Calculated properties

DFT (r2SCAN) gives potassium diffusing interstitially in monoclinic hafnium dioxide (path: the lowest for long-range travel along one line, charge +1) (remark: a rival form or path lies close; not checked against measurements) a migration volume ΔVm = ∂Em/∂P of 8.5 Å³, a biaxial strain sensitivity of the activation energy for migration, (001) plane, tension positive of -121 meV/% and a strain sensitivity of the diffusion (migration) barrier, ∂Em/∂ε, uniaxial stress along [100], tension positive of -86 meV/%.
rev-vdW-DF2 predicts that SiCl3OH adsorbed on Ru/Si-terminated CsCl-type RuSi(110) has a shortest adsorbate-to-substrate Cl–Ru bond distance of 2.73 Å, a d(O–H) in the adsorbate of 0.99 Å, a d(O–Si) in the adsorbate of 1.61 Å and a longest silicon-chlorine bond length in the adsorbate of 2.08 Å.
DFT (r2SCAN) gives hydrogen interstitial defect in a-In-Ga-O, In/Ga = 2/1 (charge -1, hydroxyl O bonded to In at 2.17, 2.29 and 2.38 Å, next O at 1.74 Å from H) (remark: a learned potential made the glass; this method's wavenumbers just missed their lab check) an O-H stretching frequency in the harmonic approximation of 3323 cm^-1, an interatomic distance of the O–H bond of 0.985 Å and a Bader charge on H of 0.60 e.
DD-PBE0 predicts that a-InGaZnO (In:Ga:Zn = 5:1:6) with one O atom replaced by F (at the oxygen site whose three bonds to indium measured 2.14, 2.20 and 2.21 Å before defect formation) (remark: a learned potential made the glass; not checked against measurements; one site in one model; includes a lasting rearrangement of the glass) has a (+1/-1) charge transition level below the CBM of -0.50 eV.
r2SCAN + Kubo-Greenwood on PBEsol geometries predicts that non-crystalline ScSi (quenched from the melt, no thermal motion) (remark: this method missed its lab check on glasses; a learned potential made the glass) has a residual resistivity ρ0 of 239 μΩ-cm.
r2SCAN+rVV10//rev-vdW-DF2 gives the reaction CH3NCH2* → CH3NCH* + H* on Si-terminated NbSi2(10-12) (remark: not checked against measurements) a surface reaction energy ΔE, each adsorbate in its own cell of -0.13 eV.
r2SCAN+rVV10 gives HCl-adsorbed hydroxylated bixbyite In2O3 (111) surface, 3.4 bridging OH groups/nm² (intact molecule, surface coverage 0.56 nm^-2) (remark: not checked against measurements; at best metastable, as a reacted form is lower in r2SCAN+rVV10) an adsorption energy, negative when adsorption is favourable of -0.26 eV.
PBE0-D3(BJ)//ωB97X-D3(BJ) predicts that gaseous Ta(NtBu)Cl (name: (tert-butylimido)chlorotantalum) has an electronic energy difference (triplet minus singlet) of 0.05 eV.
harmonic transition-state theory on RPBE//rev-vdW-DF2 predicts that the reaction CH4* → CH3* + H* on Si-terminated tetragonal WSi2(112) has a log10 of the forward rate constant in s⁻¹ at 200 °C of -5.1, a log10 of the forward rate constant in s⁻¹ at 300 °C of -2.5, a log10 of the forward rate constant in s⁻¹ at 400 °C of -0.6, a log10(k_rev/s⁻¹) at 300 °C, per site at unit coverages of -6.9 and a log10 of the probability of reaction per surface impingement from the gas at 300 °C of -15.6.
scalar-relativistic r2SCAN predicts that the isolated neutral S–Ni diatomic system (lowest electronic state found, classical scattering, repulsive part of the potential, S projectile on a stationary Ni target, lab-frame energy) (remark: not checked against measurements) has a nuclear stopping power per unit atomic number density at 155 eV of 201 eV Å², a nuclear stopping power per unit atomic number density at 464 eV of 371 eV Å², a nuclear stopping power per unit atomic number density at 1546 eV of 651 eV Å² and a nuclear stopping power per unit atomic number density at 4639 eV of 919 eV Å².
RPBE//r2SCAN+rVV10 gives the reaction HF(g) → HF(surface, split or whole) on fluorinated α-Al2O3(0001), with 15.3 bridging F per nm², after adsorbing 0.7 HF per nm² (1.37 nm² cell) (remark: not checked against measurements) a mean energy of reaction for building up this coverage from zero of 0.04 eV.
r2SCAN+rVV10//rev-vdW-DF2 gives Al(C2H5)I2* → AlI2* + C2H5* on Al-terminated θ-CuAl2(001) (remark: this method puts whole depositions too far uphill) a surface reaction energy ΔE, each adsorbate in its own cell of 0.07 eV.
ωB97M-V//r2SCAN+rVV10 gives aniline adsorbed on fluorinated monoclinic ZrO2(-111), with 18.0 F per nm² (intact molecule, surface coverage 0.75 nm^-2) (remark: not checked against measurements; the surface is metastable, as it has a lower form; a bond of the surface opens) an adsorption energy, negative when adsorption is favourable of -1.50 eV.
r2SCAN+rVV10 gives wurtzite GaN alloyed with Sc at 33.3% of the cation sites ((0001) epitaxial film, +3% biaxial strain, alloy modeled by one Ga32Sc16N48 SQS) a V/N_cation of 25.05 Å³, an axial ratio c/a of 1.474, an average internal parameter u of 0.4025 and an average in-plane stress (positive = tensile, negative = compressive) of 7.9 GPa.
r2SCAN ΔSCF on HSE06+D3(BJ) geometries gives a Hf atom (bonded to 5 O at 1.93 to 2.43 Å and 1 S at 2.94 Å; 1.4 Å into the amorphous HfO2 from the interface) in a stack of a-HfO2/1L-WS2 heterostructure (remark: atoms' shifts narrowly missed their lab check; one small model of the interface; the frozen core made Hf's shifts 21% too large in test molecules) a core-level shift (CLS) of Hf 4f from its mean binding energy at interior sites of the amorphous HfO2 of -0.15 eV.
rev-vdW-DF2 gives F adlayer on the Rh(111) surface (supercell area of 1.01 nm²) a work function at a coverage of 7.9 per nm² of 7.49 eV, a mean Bader charge per adsorbate at 7.9 per nm² of -0.54 e, a work function at a coverage of 9.9 per nm² of 7.80 eV, a mean Bader charge per adsorbate at 9.9 per nm² of -0.53 e, a work function at a coverage of 11.9 per nm² of 8.14 eV and a mean Bader charge per adsorbate at 11.9 per nm² of -0.52 e.
HSE06 on r2SCAN geometries predicts that a Ga atom (bonded to 5 O; to 6 O without the defect; 2.26 Å from the defect) at an O vacancy holding one H (charge -1; as H on metal; the missing O was bonded to 4 Ga; nearest metals Ga at 1.9 Å, Ga at 2.1 Å, Ga at 2.2 Å, Ga at 2.3 Å and Ga at 3.2 Å) in non-crystalline Ga2O3 (remark: such values missed their lab check; a learned potential made the glass; metals trap two of the electrons, and in HSE06 such forms are almost never as stable as charge +1) has a C_Q(⁷¹Ga) of -20.2 MHz.
As measured, Al (Fm-3m) has a work function of 4.24 eV (298 K, contact potential difference). LDA on rescaled PBEsol geometries gives the (701) surface of Al (Fm-3m) (unreconstructed, vicinal to (100)) (remark: not checked against measurements) an electron work function of 4.4 eV.
transition-state theory on optB88-vdW//r2SCAN+rVV10 (no better than guessing on published processes) gives the initial uptake of tetrakis(dimethylamido)titanium with no inhibitor on Cu2O(100) with 5.6 bridging OH per nm² (a model of copper's native oxide) versus amorphous SiO2 with 4.1 OH per nm² (precursor at 10 Pa) (remark: r2SCAN+rVV10 missed its lab check on sticking probabilities; first steps on ideal surfaces, not a film's selectivity; one patch of a glass that a learned potential made; the slab has a lower form; this approach missed its lab check on selectivity; uptake on SiO2 may be too high) a log₁₀(r(oxidised Cu)/r(SiO2)), T = 150 °C of 0.0, a log₁₀(r(oxidised Cu)/r(SiO2)), T = 250 °C of -0.1 and a log₁₀(r(oxidised Cu)/r(SiO2)), T = 350 °C of -0.8.
scalar-relativistic MP2 gives the isolated neutral Si–Mo diatomic system (lowest state found, E(AB) − E(A) − E(B)) (remark: not checked against measurements) a pair potential V(r) at r = 2.2 Å of -1.495 eV.
RPBE predicts that substitutional S on Si sites at the WSi2(110)/TaN(0001) interface (tetragonal WSi2, Ta-terminated WC-type TaN) (solute coverage 1 atom per 0.71 nm², 4:9 coincidence cell, 0.2° rotation, TaN strained 3.1% and 2.3%) (remark: the same calculation in r2SCAN missed its lab check; an idealized interface, with no sites tried inside the TaN; the conductor would break within itself first) has a Rice-Wang embrittlement energy per solute atom, signed negative for embrittlers and positive for cohesion enhancers, solute ending up on the TaN fracture surface of -3.64 eV.
scalar-relativistic LDA predicts that an isolated pair of neutral Na and Tl atoms (lowest electronic state found, head-on collision, by centre-of-mass energy) (remark: not checked against measurements; lacks spin-orbit coupling, which matters here) has a minimum interatomic separation R_min in a collision at 1 eV of 2.124 Å, a minimum interatomic separation R_min in a collision at 3 eV of 1.905 Å, a minimum interatomic separation R_min in a collision at 10 eV of 1.597 Å, a minimum interatomic separation R_min in a collision at 30 eV of 1.315 Å and a minimum interatomic separation R_min in a collision at 100 eV of 1.033 Å.
transition-state theory on rev-vdW-DF2//r2SCAN+rVV10 gives RuO4 adsorbed on a full inhibitor layer of 1,2,4-triazole (bound by triazole + NH2* → C2H2N3* + NH3; 3.4 per nm²), less one molecule per cell, on amorphous Si3N4 with surface densities of 4.3 NH2 and 4.3 NH per nm² (1.16 nm² supercell, gas pressure 10 Pa) (remark: not checked against measurements; one patch of a glass that a learned potential made; the slab has a lower form; with estimated vibrations) a log10 of the equilibrium fractional coverage by the intact molecule at 250 °C, ignoring reactions of -7.2.
r2SCAN with semicore states gives an O atom (bonded to 1 In, 1 Ga and 1 Zn at 1.82 to 2.10 Å) in amorphous In-Ga-Zn oxide (In:Ga:Zn = 2:3:1) (defect-free, quenched sample 1) (remark: such values missed their lab check; a learned potential made the glass) an oxygen-17 quadrupolar coupling C_Q of 3.81 MHz.
r2SCAN-D4//ωB97X-D3(BJ) predicts that gaseous Co(NO) (name: nitrosylcobalt) (remark: a ground state's spin is unsure; lacks the spin-orbit correction; a species has a lower electronic state than the one used; not a one-electron transition, so may not be a spectrum's first strong band) has a VIE of 7.53 eV.
r2SCAN+rVV10 predicts that (0001)-oriented wurtzite GaN between short-circuited nitrogen-terminated NbN(111) electrodes (8 cation planes thick, rock-salt NbN strained to fit the film, abrupt single-domain model, at the interface that the polarization points away from) (remark: not checked against measurements) has an interfacial separation (outermost film cations to first electrode plane) of 2.44 Å, a Δz_buckling (first electrode layer) of 0.00 Å, a Q_Bader/A of the electrode's nearer half of 2.70 e/nm², a ⟨q_Bader⟩ of the film's outermost N atoms of -1.50 e and a maximum height of the film's N atoms above its outermost cation plane of 0.64 Å.
HSE06//r2SCAN+rVV10 predicts that the reaction O(surface) + Cl2(g) → 2 Cl(surface) + 1/2 O2(g) on initially bare anatase TiO2(101), after replacing 5.2 O per nm² by 2 Cl each (1.16 nm² cell) (remark: not checked against measurements) has a mean energy of reaction for building up this coverage from zero of 0.31 eV.
transition-state theory on RPBE//r2SCAN+rVV10 predicts that the etch step (*O)3Si(OH) + HF(g) + H2O(g) → (*O)3SiF + H2O(g) + H2O(g) (HF replacing OH, with H2O as the proton's relay) on amorphous SiO2 with 4.1 OH per nm² (at a site where one Si atom starts bonded to O at 1.60, O at 1.63, O at 1.64, O at 1.64 Å, 1.45 nm² cell) (remark: r2SCAN+rVV10 missed its lab check on barriers; one patch of a glass that a learned potential made; one site of one small amorphous model; the products lie above the transition state; the surface is metastable, as it has a lower form) has a log10 k (k in s⁻¹) at 25 °C, starting from the adsorbed state of -5.1, a log10 k (k in s⁻¹) at 250 °C, starting from the adsorbed state of 2.3 and a log10 k (k in s⁻¹) at 600 °C, starting from the adsorbed state of 6.2.
harmonic transition-state theory on optB88-vdW//rev-vdW-DF2 predicts that the surface reaction MoF6* + Si* → MoF5* + SiF* on the Si-terminated (112) surface of tetragonal MoSi2 (remark: the same calculation in rev-vdW-DF2 missed its lab check on barriers; the surface itself rearranges; a lower path, on which other bonds change too, may exist; only an estimate, as no saddle converged) has a log10 of the site-normalized forward rate constant in s⁻¹ at unit coverages, 200 °C of -14.5, a log10 of the site-normalized forward rate constant in s⁻¹ at unit coverages, 300 °C of -10.0, a log10 of the site-normalized forward rate constant in s⁻¹ at unit coverages, 400 °C of -6.8 and a log10(k_rev/s⁻¹) at 300 °C, per site at unit coverages of -13.1.
LAK on r2SCAN geometries gives a Zn atom (bonded to 4 O and 1 H; to 4 O without the defect; 1.70 Å from the defect) at an O vacancy holding one H (charge -1; as H on metal; the missing O was bonded to 4 Zn; nearest metals Zn at 1.5 Å, Zn at 1.7 Å, In at 2.1 Å, Zn at 2.7 Å and Zn at 3.3 Å) in amorphous mixed oxide of indium, gallium and zinc in the atomic proportions 1:1:4 (remark: such values missed their lab check; a learned potential made the glass; it may ionize in a larger cell; metals trap two of the electrons, and in HSE06 such forms are almost never as stable as charge +1) a zinc-67 quadrupolar coupling C_Q of 8.7 MHz.
r2SCAN on PBEsol geometries gives randomly placed Si vacancies in nickel disilicide (NiSi2) (Fm-3m) (12.1 defects per 100 lattice sites, i.e. 18% of the Si sublattice) (remark: not fully relaxed) an approximate Ni share of the projected DOS at the Fermi level of 73 % and an approximate Si share of the projected DOS at the Fermi level of 27 %.
DFT (PBEsol) gives rutile TiO2 with 1 Be for Ti and 1 interstitial Be in 8 formula units (lowest arrangement found, stress-free, space group P1, the ideal rutile cell's axes a ≤ b, single domain at 0 K and fixed strain) (remark: the same calculation in r2SCAN+rVV10 missed its lab check; the rutile cell is partly reconstructed; seems to include a switch that may be irreversible; the cell is polar, so this may be a frozen ferroelectric's response; undoped rutile TiO2 comes out much too soft) a large-signal permittivity along b over ±1 MV/cm of 305, an induced dipole moment per unit volume along b at 1 MV/cm (dielectrically stiffer sense) of 22.56 μC/cm2, an ESD at 1 MV/cm along b (stiffer bias polarity) of 9.15 J/cm³, an induced polarization along b at 1 MV/cm for the field polarity with the larger response of 31.25 μC/cm2 and a dielectric energy density at 1 MV/cm applied in the more easily polarised sense of the b axis of 9.02 J/cm³.